Q: What does RPBE on r2SCAN geometries give for Ta on W's site in WN [Pm-3m] (rich limits set by the pure elements or spontaneous vacancies, ignoring other compounds) (remark: not checked against measurements)?
A: The solution energy of Ta under W-rich conditions, relative to bulk Ta is -0.98 eV and the solution energy of Ta under N-rich conditions, relative to bulk Ta is -1.45 eV.

Q: What does optB86b-vdW on r2SCAN geometries give for calcium replacing niobium in niobium disilicide (NbSi2) [P6_222] (rich limits from the elemental reference phases or the onset of spontaneous vacancy formation, neglecting secondary compound phases) (remark: not checked against measurements)?
A: The solution energy of Ca under Nb-rich conditions, relative to bulk Ca is 2.72 eV and the solution energy of Ca under Si-rich conditions, relative to bulk Ca is 1.12 eV.

Task: estimate the r2SCAN+rVV10 on r2SCAN geometries result for interstitial Co in amorphous AlN (defect charge +1, EF at mid-gap, mean over cells (lowest-energy site in each)) (remark: not checked against measurements; a learned potential made the glass).
Answer: heat of solution relative to bulk Co 1.46 eV and solution energy with a gas-phase Co atom as reference -3.43 eV

Q: What does r2SCAN meta-GGA give for one F atom captured by the Ti monovacancy in Ti2AlN [P6_3/mmc] (F coordinated by 1 Al and 2 Ti, vacancy formation energy included, F referenced to F2 gas and removed Ti to elemental Ti) (remark: not checked against measurements)?
A: The heat of solution without zero-point correction is -0.02 eV and the solution energy E_sol including zero-point energy is 0.02 eV.

Q: What does optB86b-vdW on r2SCAN geometries give for manganese replacing carbon in molybdenum monocarbide (MoC) [P-6m2] (rich limits from the elemental reference phases or the onset of spontaneous vacancy formation, neglecting secondary compound phases) (remark: not checked against measurements)?
A: The solution energy of Mn under Mo-rich conditions, relative to bulk Mn is 3.90 eV and the solution energy of Mn under C-rich conditions, relative to bulk Mn is 4.35 eV.

Q: What does optB86b-vdW on r2SCAN geometries give for the niobium interstitial in zirconium diboride (ZrB2) [P6/mmm] (remark: not checked against measurements; may not be converged with the cell's size; it pushes an atom of B off its site)?
A: The heat of solution of Nb from bulk niobium is 13.06 eV.

Q: What does r2SCAN meta-GGA give for tin replacing molybdenum in trimolybdenum silicide (Mo3Si) [Pm-3n] (remark: not checked against measurements)?
A: The defect formation energy of dissolved Sn, chemical potentials fixed by bulk Sn and bulk Mo is 3.31 eV.

Q: What does PBEsol on r2SCAN geometries give for Bi on Mo's site in MoSi2 [I4/mmm] (remark: not checked against measurements; may not be converged with the cell's size)?
A: The defect formation energy of dissolved Bi, chemical potentials fixed by bulk Bi and bulk Mo is 7.77 eV.